Within r²SCAN+rVV10, the band of the rock of CH3 bonded to N (the 2nd highest in wavenumber of 4 such; one mode per cell) at the reacting site after the step SiMe2(NMe2)2 → SiMe2(NMe2)* + NMe2* on (0001)-oriented α-Al₂O₃ with a bare surface (1.4 nm² per periodic cell) (remark: not checked against measurements; other bonds also changed, which the equation doesn't show; the product may have lower forms) is found to have an integrated IR absorption intensity per cell, polarised along the surface normal of 1.7 km/mol.

Within DFT (r2SCAN), a Zn atom (bonded to 4 O; 3.01 Å from the defect) at an O vacancy with one H 4.0 Å away (charge +1; as H on metal; the missing O was bonded to 1 In and 2 Zn; the metals nearest to the vacant site are Zn at 1.8 Å, In at 2.2 Å, Zn at 2.3 Å, In at 2.8 Å and Ga at 3.1 Å) in a-InGaZnO₄ (cooling rate 270 K/ps) (remark: such values missed their lab check; a learned potential made the glass; includes a lasting rearrangement of the glass) is found to have a ⁶⁷Zn quadrupolar coupling constant C_Q of 22.9 MHz and an asymmetry η_Q of the quadrupole coupling tensor of 0.14.

Feᵢ in α-beryllium monoxide was studied in hybrid DFT (HSE06) (remark: a lower state may be missing; the guest may have taken a host atom's site; this method missed its lab check on levels), where its ZPL (e⁻ capture at q = +2) equals 5.20 eV, its Franck–Condon shift for electron capture at charge +2 equals 1.08 eV, its ⟨ħω⟩ (e⁻ capture, initial q = +2) equals 106 meV, its lower bound to the Huang-Rhys S factor for electron capture at a centre in charge state +2 equals 10.1, its classical NMP barrier (e⁻ capture, initial charge state +2) equals 3.95 eV and its emission peak energy for radiative electron capture in charge state +2 equals 4.13 eV.

An O atom (bonded to 1 In, 1 Ga and 1 Zn; 3.30 Å from the defect) at an O vacancy (charge 0; the missing O was bonded to 1 In, 1 Ga and 1 Zn; nearest metals In at 1.8 Å, Ga at 2.5 Å, Zn at 2.6 Å, Zn at 2.7 Å and In at 3.3 Å) in a-In–Ga–Zn–O with cation ratio In:Ga:Zn = 3:2:1 was studied in LAK on r²SCAN geometries (remark: such values missed their lab check; a learned potential made the glass; it may ionize in a larger cell), where its oxygen-17 quadrupolar coupling C_Q equals 4.20 MHz.

The reaction La-O + H2S → La-SH + H-O of one molecule with one La-O bond in a-La₂Si₂O₇ (reaction at one typical 2.43 Å bond, where the attacked La has 6 O ligands and the departing O binds 1 Si and 2 La at 116° and 136° to that bond) was studied in r²SCAN on r²SCAN+rVV10 geometries (remark: barely checked against measurements; a learned potential made the glass; other bonds change too; probably about 0.2 eV too low, to judge by coupled cluster on molecules; the search is unsure in glasses with a metal; the attacked bond doesn't fully break; a higher saddle may lie on the way), where its relative TS energy ΔE_TS (w.r.t. the gas-phase reactant and guest-free glass) equals 1.84 eV and its barrier to reaction from the molecule's energetically most favourable state beside the bond equals 0.66 eV.

Within DFT (PBEsol), the band of the symmetric C-H stretch of CH3 bonded to Pt (3 modes per cell) at the reacting site after the step Pt(MeCp)Me3 → C9H15Pt* + H* (Pt(MeCp)Me3 dissociates at a C-H bond of the ring's methyl) on Ir(111), with a quarter layer of O in fcc hollows (2×2) (1.0 nm² cell) (remark: the product may have lower forms) is found to have an average length of the bonds undergoing the stretching vibration of 1.102 angstrom.

The recoil ejection of Cl from the surface of Si(100)-(2×1), with one H on each dimer atom, then modified (added HCl: 5.1 per nm²) (kick along the outward normal to the Cl atom, which has 1 Cl-Si bond to the surface and is outermost, 1.18 nm² cell at 0 K) was studied in DFT (r2SCAN) (remark: this method missed its lab check on differences between elements' cohesive energies), where its frozen-geometry removal energy E_rem of neutral Cl equals 4.46 eV.

Within hybrid DFT (HSE06), an O atom (bonded to 2 Si at 1.62 to 1.64 Å with an angle of 167°; 5.4 Å from the defect's centre; 0.5 Å into the amorphous Si4O5N2 from the interface) at an N vacancy (charge 0; spin moment 1 μB; 1.6 Å into the amorphous Si4O5N2 from the interface) in a stack of Si₄O₅N₂/Si(001) interface (remark: one small model of the interface; the carrier is trapped on other atoms nearby) is found to have an O IAO charge (ground state) of -0.89 e.

subsurface interstitial H under the Si-terminated hexagonal MoSi2(10-11) surface (the most weakly bound atom of an adsorbed layer of 9.8 H atoms/nm² (7 per cell), with the others left on the surface, most stable site 2.15 to 4.3 Å deep) was studied in RPBE on rescaled rev-vdW-DF2 geometries (remark: the same calculation in rev-vdW-DF2 missed its lab check on pure metals), where its energy relative to adsorbed H equals 1.31 eV.

An O atom (bonded to 2 Ga and 1 Zn; 2.86 Å from the defect) at an O vacancy holding two H (charge +2; as one H on metal and a hydroxyl; the missing O was bonded to 2 Ga and 1 Zn; nearest metals Ga at 1.8 Å, Ga at 1.9 Å, Zn at 3.2 Å, Ga at 3.4 Å and Ga at 3.5 Å) in amorphous Ga-Zn oxide (Ga:Zn = 2:1) was studied in LAK on r²SCAN geometries (remark: such values missed their lab check; a learned potential made the glass), where its oxygen-17 quadrupolar coupling C_Q equals 4.80 MHz.

the surface reaction H₂O* + Cl* → HCl* + OH* on the Al-terminated NiAl(100) surface was studied in optB88-vdW//rev-vdW-DF2 (remark: the same calculation in rev-vdW-DF2 missed its lab check; freeing the products takes more than this barrier; a lower minimum lies just before the saddle; no saddle, and the path may rise further; a reactant or product has no intact minimum), where its energy of the highest point on the proposed path relative to the reactants adsorbed separately equals 0.75 eV.

Within B3LYP-D4/C-PCM, the third transition state in the aqueous cleavage of the Ge-Ge bond of GeH(GeH3)(OH)-GeH3 (a cluster model of germanium) by NH2O⁻ (3 further explicit waters, etchant at 1 mol/L, associative path; at this point: H transfer) is found to have a length of the Ge–Ge bond to the leaving group of 4.233 angstrom and an imaginary frequency magnitude of 1394 1/cm.

nitrogen vacancy near the SiO₂/GaN(11̄00) interface (depth 1.8 Å in GaN from interface 2, 4 Ga nearest neighbours) was studied in DFT (r2SCAN) (remark: one site in one model; the defect moves or rebonds away from this site; its rebonding leaves an atom further out short of a bond; not converged with the cell's size; a charge may be bound only by the small cell; the same calculation in HSE06 missed its lab check), where its U_eff = E(q+1) + E(q−1) − 2E(q) at q = +2 equals -1.22 eV.

Within ωB97M-V//ωB97X-D3(BJ), the gas-phase protonolysis SiH₂(CH₃)(N(CH₃)₂) + H₂ → SiH₃N(CH₃)₂ + CH₄ is found to have an enthalpy of reaction at 298 K of -10.1 kJ/mol, a Gibbs free energy of reaction at 100 °C and 1 bar of -18.7 kJ/mol, a Gibbs free energy of reaction at 200 °C and 1 bar of -20.9 kJ/mol, a Gibbs free energy of reaction at 300 °C and 1 bar of -22.7 kJ/mol and a Gibbs free energy of reaction at 400 °C and 1 bar of -24.2 kJ/mol.

Within r²SCAN+rVV10, the reaction F* + H* → HF(g) (recombinative desorption) at two bonded surface atoms (Si-F and C-H) on 4H-SiC(112̄0) slab with the remaining surface sites capped by H atoms (A_cell = 1.07 nm²) (remark: its k-points omit Γ, so the gap may be too wide) is found to have an E_HOMO − E_vac of the slab before the reaction step of -5.77 eV, a slab LUMO energy relative to vacuum before the reaction step of -1.81 eV and a highest occupied level of the slab relative to the vacuum level after the reaction and removal of any gaseous product of -5.06 eV.

Within HSE06-D3(BJ)//r²SCAN+rVV10 with a ωB97M-V cluster correction, the etch step (*O)SiF3 + FNO(g) → *ONO + SiF4(g) (FNO breaking the last Si-O back bond; once the site has reacted with 2 HF) on α-cristobalite SiO₂ cut along the (101) plane and hydroxylated to 4.9 Q³ Si–OH groups per nm² (A_cell = 1.63 nm²) (remark: r2SCAN+rVV10 missed its lab check on barriers; a lower path may exist; the saddle may be that of another motion) is found to have a barrier height ΔE‡ above the adsorbed pre-reaction complex of 0.59 eV, a relative TS energy (separated reactants = 0) of 0.17 eV and an activation energy of the reverse reaction starting from the adsorbed products of 0.34 eV.